Simulation summary

We ran B2GP-PLYP-D3(BJ)//ωB97X-D3(BJ) on dissociative electron ionisation of isolated SnH(NH2) (products: SnH, NH2⁺, 2 e⁻) (remark: not checked against measurements) and found that its thermochemical onset at 0 K is 14.27 eV.
When Ga-substituted Al0.67Sc0.33N in the layered hexagonal phase, kept flat, with Ga at 33.3% cation-site occupancy (stress-free, one quasi-random Sc16Al16Ga16N48 cell) is calculated with DFT (r2SCAN), the unit-cell dimension a is 3.445 angstrom and the c lattice parameter is 4.421 angstrom.
We ran RPBE + transition-state theory with a kT/h prefactor on a regular Si-Si bond near the interface of SiO2 on Si(001) (0.2 Å into the amorphous SiO2 from interface 2, total charge 0, reaction: Si-Si + HCl → Si-Cl + H-Si) (remark: one path at one site in one model; an end point may not be fully relaxed; more than one step, with one saddle converged; not checked against measurements) and found that its log10 of the forward rate constant (s⁻¹) from the ZPE-corrected barrier at 125 °C is -18.8 and its log10 of the forward rate constant (s⁻¹) from the ZPE-corrected barrier at 400 °C is -5.6.
When an O atom (bonded to 2 In and 1 Zn at 1.91 to 2.19 Å) in low-density amorphous InGaZnO4 (4.75 g/cm³) (defect-free, quenched sample 6) is calculated with DFT (r2SCAN) (remark: such values missed their lab check; a learned potential made the glass), the ¹⁷O QCC (C_Q) is 4.11 MHz and the η (EFG) is 0.65.
We ran r2SCAN+rVV10//rev-vdW-DF2 on the reaction cyclo[C(CH2CH3)CH2CH2CHCHCH]* → cyclo[C(CH2CH3)CH2CHCHCHCH]* + H* on Ru(10-15) (remark: the same calculation in rev-vdW-DF2 missed its lab check) and found that its activation barrier relative to the adsorbed reactant is 0.25 eV and its ETS relative to the gas-phase reactant is -3.37 eV.
When the point defect N_i in t-tellurium is calculated with r2SCAN+rVV10, the Bader charge of the N atom in charge state +1 is -1.22 e, the Bader charge of the N atom in charge state 0 is -1.18 e and the Bader charge of the N atom in charge state -1 is -1.28 e.
We ran r2SCAN with HSE06 band edges on the point defect Pd_i in ferroelectric orthorhombic hafnium(IV) oxide (remark: a lower state may be missing; such peaks were too low in GaN) and found that its free-to-bound emission peak (radiative electron capture, initial q = +1) is 1.91 eV.
We ran scalar-relativistic LDA on the manganese–hafnium neutral-atom pair in isolation (lowest electronic state found, head-on collision, by centre-of-mass energy) (remark: not checked against measurements; lacks spin-orbit coupling, which matters here) and found that its distance of closest approach r0 at E = 1 eV is 1.536 angstrom, its distance of closest approach r0 at E = 3 eV is 1.483 angstrom, its distance of closest approach r0 at E = 10 eV is 1.375 angstrom, its distance of closest approach r0 at E = 30 eV is 1.227 angstrom and its distance of closest approach r0 at E = 100 eV is 1.023 angstrom.
When a Si dangling bond (backed by three Si, a centre of the Pb family) near the interface of SiO2/Si0.75Ge0.25(110) interface with the Si0.75Ge0.25 strained to Si (0.9 Å into the Si0.75Ge0.25 from interface 1, total charge 0, reaction: Si• + H2O → Si-OH + H) is calculated with LC-ωPBE + transition-state theory with a kT/h prefactor (remark: one path at one site in one model; the bonds that change differ from those named; the released atom ends up bonded, not free; not checked against measurements), the log10 kr (s⁻¹, ZPE-corrected, T = 125 °C) is 1.5 and the log10 kr (s⁻¹, ZPE-corrected, T = 400 °C) is 6.4.
When wurtzite AlN with Ca on 16.7% of the cation sites and Hf on 16.7% of the cation sites ((0001) film at -2% biaxial strain, one quasi-random Al32Ca8Hf8N48 cell) is calculated with DFT (r2SCAN) (remark: not checked against measurements), the unit-cell dimension a is 3.236 angstrom and the c lattice parameter is 5.255 angstrom.
When tetrakis(dimethylamido)hafnium adsorbed on a full inhibitor layer of 1-octanethiol (bound by OctSH → C8H17S* + ½ H2; 6.1 per nm²), less one molecule per cell, on pristine Cu(111) (1.48 nm² cell) is calculated with optB88-vdW//r2SCAN+rVV10 (remark: not checked against measurements), the molecular adsorption energy (negative if bound) is -0.82 eV.
We ran rev-vdW-DF2 on Mn_W with adjacent adsorbed H in monolayer 2H-WS2 without substrate (remark: not checked against measurements) and found that its formation energy when neutral (from α-Mn, H2 gas and bcc W) is 2.52 eV.
We ran r2SCAN+rVV10 on the etch step HBr(g) → Br (on 1 Si) + H (on 1 N) (HBr splitting its H-Br bond, starting over Si and N) on bare (0001) surface of β-Si3N4 (1.50 nm² cell) (remark: not checked against measurements; no saddle was found; the barrier from the intact adsorbed state is unknown; the surface is metastable, as it has a lower form) and found that its ETS − EIS is 0.00 eV.
When the reaction C8H11O3Si* + H* → C8H12O3Si at a full inhibitor layer of trimethoxy(phenyl)silane (bound by SiPh(OMe)3 + H* → SiC8H11O2* + CH4O; 2.1 per nm²) on amorphous SiO2 surface with an OH density of 4.1 nm⁻² (1.45 nm² cell) is calculated with HSE06-D3(BJ)//r2SCAN+rVV10 (remark: r2SCAN+rVV10 missed its lab check on layers' densities and losses; one patch of a glass that a learned potential made; the reference surface relaxed to a lower form; the slab has a lower form), the activation energy (E_act) is 1.70 eV, the ΔE_rxn (adsorbed products) is 1.69 eV, the energy of reaction to the separated products is 2.93 eV and the desorption energy of the gaseous by-product is 1.24 eV.
When polar orthorhombic (Pca21) Hf0.5Zr0.5O2 with Ca on 6.25% of the cation sites and Nb on 12.5% of the cation sites (stress-free, one quasi-random Hf13Zr13Nb4Ca2O64 cell, single domain, axis 1 the long one and 3 along the polarization as counted from fluorite) is calculated with r2SCAN+rVV10 (remark: not checked against measurements), the piezoelectric stress coefficient e33 is -1.70 C m⁻², the piezoelectric stress coefficient e31 is -1.95 C m⁻², the piezoelectric stress coefficient e32 is -1.83 C m⁻², the piezoelectric stress coefficient e15 is -0.19 C m⁻² and the piezoelectric stress coefficient e24 is 0.84 C m⁻².
When a vacancy of O next to interstitial H in β-Ga2O3 [C2/m] (on the O site with 3 Ga neighbours at a mean 1.91 Å, net spin 1 μB at charge +2 and 0 μB at charge +1, in a metastable form at charge +2) is calculated with HISS (remark: one charge is never the lowest (negative U); the pair isn't bound at some charges; from an extrapolated curve; such values missed their lab check), the E(q = +2, Req of q = +1) − E(q = +2, Req of q = +2) is 1.29 eV and the Huang–Rhys factor in charge state +2, starting from the geometry of charge state +1 is 35.